Computed values

Calculations on PdPtFe2 (110) (Pmmm) (6.5 Å thick) with vdW-DF (remark: doubtful: it includes the strain energy of another functional's geometry) yield a specific surface energy of 1.62 J m-2.
Calculations on AlAg (11-20) (R-3m) (7.3 Å thick) with DFT-PBEsol yield a specific surface energy of 1.01 J m-2.
Calculations on CuAgTi4 (110) (P4/mmm) (8.2 Å thick) with EAM (force field) yield a specific surface energy of 1.38 J m-2.
Calculations on ZnMg2O3 (001) (Immm) (18.1 Å thick) with DFT-PBEsol (remark: doubtful: it includes the strain energy of another functional's geometry) yield a specific surface energy of 2.16 J m-2.
With DFT-PBEsol, we obtain for the (110) surface of TiNbRu2 (Fm-3m) (8.7 Å film) a specific surface energy of 2.37 J m-2.
Calculations on Co2VTiSi2 (010) (P2_1/m) (3.6 Å thick) with DFT-PBE (remark: doubtful: it includes the strain energy of another functional's geometry) yield a specific surface energy of 2.34 J m-2.
With DFT-PBE, we obtain for gamma-AlTi (110) (6.0 Å thick) a specific surface energy of 1.70 J m-2.
With MACE-MPA-0+D3(BJ) (machine-learned potential), we obtain for MgSiSb2 (010) (Pna2_1) (4.5 Å thick) a specific surface energy of 0.60 J m-2.